{"formula": "Tl2Cu2ZrTe4", "sg": "C2/m", "xc": "r2SCANh", "mean atomic volume [Å3/atom]": 28.2}